DFT results

According to HSE, the (11-20) surface of NaLiZnTe2 in P3m1 (13.3 Å film) has a specific surface energy of 0.25 J/m^2.

At the HISS level, the (100) surface of NbW4Mo in Cmm2 (9.5 Å film) (remark: doubtful: it includes the strain energy of another functional's geometry) shows a specific surface energy of 4.31 J/m^2.

According to HSE, orthorhombic ordered CdS0.5Te0.5 (1 0 0) in Pmn21 (13.1 Å thick) has a specific surface energy of 0.26 J/m^2.

At the PET-OMat-S (machine-learned potential) level, orthorhombic SrCuSn2 (0 0 1) in Cmcm (4.5 Å thick) shows a specific surface energy of 0.63 J/m^2.

At the HSE level, rhombohedral ordered InP0.6As0.4 (11-20) in R-3m (7.8 Å thick) (remark: doubtful: it includes the strain energy of another functional's geometry) shows a specific surface energy of 0.55 J/m^2.

According to HSE03, a (10-10) slab of kotulskite (PdTe) (7.2 Å thick) (remark: doubtful: it includes the strain energy of another functional's geometry) has a specific surface energy of 0.35 J/m^2.

At the MS1 level, rhombohedral Sc4Au3Sn (10-10) in R-3m (6.9 Å thick) (remark: doubtful: it includes the strain energy of another functional's geometry) shows a specific surface energy of 1.28 J/m^2.

At the LDA level, monoclinic CdHgZnS3 (1 0 0) in P21 (6.0 Å thick) (remark: doubtful: it includes the strain energy of another functional's geometry) shows a specific surface energy of 0.47 J/m^2.

At the r²SCAN level, the (10-10) surface of NbNi2Al in P63/mmc (10.4 Å film) shows a specific surface energy of 3.03 J/m^2.

According to r²SCAN, rhombohedral Sn3BiTe4 (10-10) in R-3m (5.3 Å thick) has a specific surface energy of 0.16 J/m^2.

At the SCAN+rVV10 level, rhombohedral Ba2AuO2Br (11-20) in R-3m (4.3 Å thick) (remark: doubtful: it includes the strain energy of another functional's geometry) shows a specific surface energy of 0.54 J/m^2.

At the r²SCAN level, tetragonal TaMo2B2 (1 0 0) in P4/mbm (6.1 Å thick) shows a specific surface energy of 3.09 J/m^2.

At the HSE level, rhombohedral Co2Pd2Ni (11-20) in R3m (5.2 Å thick) (remark: doubtful: it includes the strain energy of another functional's geometry) shows a specific surface energy of 1.38 J/m^2.

According to GGA-PBEsol, monoclinic ZrTiN (0 0 1) in C2/m (14.8 Å thick) has a specific surface energy of 2.08 J/m^2.

At the GGA-PBEsol level, rhombohedral CoAgCu2 (11-20) in R3m (5.2 Å thick) shows a specific surface energy of 1.61 J/m^2.

At the r²SCAN level, tetragonal ordered In0.4Ga0.6P (1 0 0) in I-4m2 (4.0 Å thick) shows a specific surface energy of 0.64 J/m^2.

According to r²SCAN, orthorhombic Pd2PtSn2 (1 0 0) in Cmc21 (4.3 Å thick) has a specific surface energy of 1.11 J/m^2.

At the r²SCAN level, tetragonal Y5Te (1 1 0) in P4/mmm (10.7 Å thick) shows a specific surface energy of 0.88 J/m^2.

At the r²SCAN+SOC level, tetragonal Ag2CuSbSe4 (1 0 0) in I-42m (14.3 Å thick) (remark: doubtful: it includes the strain energy of another functional's geometry) shows a specific surface energy of 0.47 J/m^2.

At the r²SCAN level, the (100) surface of FePt in C2/m (4.3 Å film) shows a specific surface energy of 1.80 J/m^2.

At the vdW-DF2 level, tetragonal La4YSe5 (1 1 0) in I4/mmm (6.0 Å thick) (remark: doubtful: it includes the strain energy of another functional's geometry) shows a specific surface energy of 0.43 J/m^2.

According to r²SCAN, the (010) surface of TiSnSb in Fddd (12.1 Å film) has a specific surface energy of 0.96 J/m^2.

According to MACE-MPA-0 (machine-learned potential), tetragonal YTaO4 (1 1 0) in I41md (9.8 Å thick) has a specific surface energy of 0.81 J/m^2.

At the MS-PBEl level, tetragonal FrInO2 (1 1 0) in I-42d (11.2 Å thick) (remark: doubtful: it includes the strain energy of another functional's geometry) shows a specific surface energy of 0.55 J/m^2.